First-principles data

The reaction [C8H17O3P]H* + MoCl5 → [C8H17O3P]MoCl4* + HCl at a full inhibitor layer of octylphosphonic acid (bound by OctPO3H2 → PC8H18O3* + ½ H2; 5.0 per nm²) on clean TiN (100) facet (1.78 nm² periodic slab model) was studied in r2SCAN+rVV10 (remark: not checked against measurements; a higher saddle may lie on the way; the adsorbed precursor is ionized, so this holds only at about one per cell), where its reaction barrier from the adsorbed state equals 0.89 eV.
Within ωB97M-V//r2SCAN+rVV10, the reaction O-H* + Ge2H6 → O-GeH3* + GeH4 on a-HfO2 with a surface OH coverage of 6.7 per nm² (1.19 nm² periodic slab model) (remark: r2SCAN+rVV10 missed its lab check on barriers; a higher saddle may lie on the way; an approximate top, which may be no true saddle; one patch of a glass that a learned potential made) is found to have a reaction barrier from the adsorbed state of 1.10 eV and an ETS − E(separated reactants) of 0.41 eV.